First-principles data

compound & space group & system & method & remark & result \\
\hline
ZnSnF6 & R-3 & - & DFT (r2SCAN) & - & formation enthalpy -2.69 eV atom⁻¹ \\
monoclinic Se$_{11}$S & C2 & - & r2SCAN+rVV10 & - & volume per atom 26.6 Å3/atom \\
Sr4Bi2Te & I-42d & (100) surface, another cut & r2SCAN+rVV10 & may be polar & specific surface energy 0.82 J m-2 \\
orthorhombic In$_2$Cs$_2$O$_3$ & Pnc2 & - & r2SCAN+rVV10 & - & energy relative to competing phases 26 meV atom⁻¹ \\
tetragonal ZnTc₄Nb₃Si & I4mm, #107 & - & DFT-PBEsol & - & bulk elastic modulus 238 GPa \\
tetragonal TiCdCs$_2$O$_4$ & I$\bar{4}$ & - & DFT (r2SCAN) & - & net magnetization 0.00 Bohr magnetons per atom \\
monoclinic V$_2$LiKSi$_4$O$_{12}$ & C2/m & temperature: 300 & Boltzmann equation in r2SCAN+U & without scattering by spins & average lattice thermal conductivity at 300 K from the Boltzmann transport equation with r2SCAN+U 8.23 W/m·K; lattice thermal conductivity along the least conductive direction at 300 K (r2SCAN+U) 1.10 W/m·K; ratio of the largest to the smallest principal lattice thermal conductivity at 300 K in r2SCAN with a Hubbard U correction 11.3 \\
Sr2BiI & R-3m & temperature: 900, bands: hse06, carriers: electrons, doping: 19 & AMSET without the carriers' screening of phonons (r2SCAN's bands fitted to HSE06's, with spin-orbit coupling) & - & AMSET-calculated electron mobility μ$_e$ at 900 K 12 cm² V⁻¹ s⁻¹; electron mobility μ$_e$ at 900 K along the second-highest-mobility axis (AMSET) 12 cm² V⁻¹ s⁻¹; relative contribution of polar optical phonons to electron scattering in the pure crystal at 900 K 96 %; Fröhlich scattering rate for electrons in the pristine material at 900 K 358.3 per ps; electron drift mobility μ computed using AMSET at a carrier density of 10¹⁹ cm⁻³ and 900 K 11 cm² V⁻¹ s⁻¹; electrical conductivity σ calculated with AMSET for 10¹⁹ cm⁻³ electron doping at 900 K 18 S/cm \\
monoclinic CuAgSb$_2$S$_4$ & P2$_1$/m & - & HSE06 with spin-orbit coupling & - & calculated energy band gap 1.56 eV \\
Li3Cd2SiAs & P-4m2 & (101) surface & DFT (r2SCAN) & - & specific surface energy 0.53 J m-2 \\
rhombohedral Ga$_3$AgTe$_5$ & R3 & - & r2SCAN+rVV10 & - & volume per atom 29.7 Å3/atom \\
(1 1 0)-oriented cubic IrMgBa$_2$O$_6$ surface & Fm$\bar{3}$m & - & DFT (r2SCAN) & - & specific surface energy 1.19 J m-2 \\
Sr2CaTi3Pd6Sb6 & Fdd2 & - & DFT (r2SCAN) & - & bulk elastic modulus 87 GPa \\
Ba2BiAlTe5 & Pnma & - & Meep, on r2SCAN with the gap of HSE06 & - & extinction ratio of the wire grid at 248 nm 38.5 dB; wire grid polarizer transmission (248 nm) 42 % \\
monoclinic KRbSi$_6$As$_6$ & Pm & - & r2SCAN+rVV10 & - & elastic shear modulus 18 GPa; E-modulus 45 GPa \\
tetragonal MgUAsN & P4/nmm & - & DFT (r2SCAN) & the magnetic order is undecided & net magnetization 0.50 Bohr magnetons per atom \\
tetragonal SnRhSbO$_6$ & P4$_2$nm & - & DFT (r2SCAN) & - & elastic shear modulus 99 GPa; E-modulus 259 GPa \\
orthorhombic GeO$_4$Se & Pnma & - & r2SCAN+D4 & - & ρ$_{calc}$ 4.88 g/cc; energy relative to competing phases 86 meV atom⁻¹ \\
monoclinic AuCsP & C2/m & - & DFT (r2SCAN) & - & net magnetization 0.00 Bohr magnetons per atom \\
(1 0 0)-oriented monoclinic Hf$_3$RbCs$_2$Ge$_3$SbO$_{16}$ surface & Pc & - & DFT (r2SCAN) & may be polar & specific surface energy 0.74 J m-2 \\
Cs2W6Br3Cl11 & P31c & - & DFT (r2SCAN) & - & bulk elastic modulus 9 GPa \\
orthorhombic Zn$_2$SeO$_3$F$_2$ & Pnma & - & hybrid DFT (HSE06) & - & formation enthalpy -1.65 eV atom⁻¹ \\
tetragonal NbGaSr$_2$O$_6$ & I4/m & gap: HSE06, wavelength: 193, period: 100, width: 30, height: 150 & an index that was given by hand & with an index that was given by hand & wire grid polarizer transmission (193 nm) 28 %; refractive index n of the film at 193 nm 2.21; k$_{film}$(193 nm) 1.16 \\
monoclinic AlZnNaS$_3$ & Cc & - & DFT (r2SCAN) & - & calculated smallest direct band-gap energy E$_g$,dir 3.80 eV \\
rhombohedral Ni$_3$Be$_2$O$_8$ & R$\bar{3}$m & - & r2SCAN+U+rVV10 & - & formation enthalpy -1.27 eV atom⁻¹ \\
Mg2TaN3 & Cmc21 & - & PBE0 & - & calculated smallest direct band-gap energy E$_g$,dir 5.14 eV; calculated E$_{gap}$ with SO coupling 4.94 eV; ρ$_{calc}$ 5.71 g/cc; energy relative to competing phases 59 meV atom⁻¹ \\
rhombohedral RhYN$_2$ & R$\bar{3}$m & temperature: 300 & DFT (r2SCAN) & - & κ$_{ph}$ ∥ c (300 K, BTE, r2SCAN) 30.17 W/m·K \\
orthorhombic AlMg$_2$Na$_2$P$_3$O$_{12}$ & Ibca & element: Mg & a learned potential, harmonic, on a structure that the potential relaxed and DFT didn't & - & lowest zone-center optical phonon frequency (MLIP, imaginary shown as negative) -62 cm^-1; highest Γ-point phonon frequency without LO-TO splitting (machine-learning potential) 1195 cm^-1; minimum phonon frequency over cell-doubling q-points with a machine-learned interatomic potential (negative values denote imaginary frequencies) -65 cm^-1; largest imaginary phonon frequency from a machine-learning potential (given as negative, 0 if none) -65 cm^-1; phonon ω$_{max}$ (MLIP) 1216 cm^-1 \\
monoclinic AlBa$_2$LiS$_4$ & P2$_1$/m & - & time-dependent r2SCAN & - & main peak position of the TDDFT energy-loss function 23.0 eV \\
cubic IrCoSb$_6$ & Pn$\bar{3}$ & element: Co & PBEsol+U+V & - & mean linear-response U 8.62 eV; average metal–ligand intersite Hubbard V from linear response 0.48 eV \\
tetragonal ZrLu$_2$N$_3$ & I4/mmm & - & DFT (r2SCAN) & - & elastic shear modulus 166 GPa; E-modulus 394 GPa \\
CuAu-I ordered In$_{0.5}$Ga$_{0.5}$As & P$\bar{4}$m2 & - & TASK & - & TASK-calculated energy separation between the lowest direct gap and the fundamental gap 0.00 eV \\